At the GGA-PBE level, CoFeMn2 (P4/mmm, No. 123) shows a cell volume per atom of 11.4 Å^3/atom.

According to r²SCAN, Ni2PdCoSi8 (Cm, No. 8) (+0.8% biaxial strain in the (010) plane) has a cell volume per atom of 13.6 Å^3/atom.